We ran DFT-r2SCAN on a dilute Al dopant in orthorhombic Mo2C and found that its solution energy of Al on the Mo site is 0.27 eV, its solution energy of Al on the Mo site at saturation is 1.06 eV and its change in supercell volume on replacing one molybdenum atom with aluminum is -1.3 Å³.